Calculated properties

MoAs2 (molybdenum diarsenide) in C2/m, C2/m symmetry prior to optimization
functional: DFT (PBEsol)
N(E) within ~0.2 eV of EF: 0.349 states/eV per atom

ordered Mg0.25Cd0.75S0.5Se0.5 in Cm, ε_biax = -3% in the (001) plane
functional: DFT (PBEsol)
a: 13.48 angstrom
b-axis lattice constant: 4.061 angstrom
lattice parameter c: 7.456 angstrom
density: 4.792 g cm⁻³
average distance from each atom to its closest neighbor: 2.511 angstrom
distance from sulfur to the closest atom in its first coordination shell: 2.464 angstrom

ZrTiO4 in I-4m2, -0.8% biaxial strain in the (001) plane
functional: DFT (PBE)
lowest zone-centre optic mode frequency (negative when imaginary): -137.3 1/cm
mean electronic dielectric constant ε∞: 5.569

Nb3Ag2S6Te in Amm2, ε_biax = -1.5% in the (001) plane
functional: r2SCAN meta-GGA
a: 8.098 angstrom
b-axis lattice constant: 9.822 angstrom
lattice parameter c: 5.826 angstrom
density: 5.836 g cm⁻³
average distance from each atom to its closest neighbor: 2.472 angstrom
distance from silver to the closest atom in its first coordination shell: 2.507 angstrom

Co3N4 in F-43m, on the lattice of Co3O4
functional: DFT (PBE)
remark: doubtful
N(E) within ~0.4 eV of EF: 0.843 states/eV per atom

CaCr4S8 in R-3m, spins alternating (10-10) planes
functional: DFT (PBEsol)
net spin moment: 0.00 μB per atom

Na3PAs2I2 in Fmm2
functional: HSE06 hybrid DFT
calculated min. direct gap: 1.762 eV

Ba2ZrTiO6 in Amm2, +2% biaxial strain in the (001) plane
functional: DFT (PBEsol)
maximum first-shell O–neighbour separation r_max: 2.153 angstrom
out-of-plane strain ε⊥ for the (001) orientation: -1.260 %

ordered Ga0.5Al0.5N in P3m1, with the lattice vectors of InAlN2
functional: GW (G₀W₀@PBE)
calculated min. direct gap: 2.256 eV

MnFe2Co in P2/m, -2% biaxial strain in the (001) plane
functional: r2SCAN meta-GGA
net spin moment: 2.55 μB per atom

ordered Ge0.25Si0.75O2 in C2, ε_biax = +2% in the (001) plane
functional: RPBE
conduction-band effective mass: 1.01 m_e

SbO2Br in P4/mmm
functional: DFT (PBEsol)
Fermi velocity averaged over the Fermi surface: 2.384 10⁵ m/s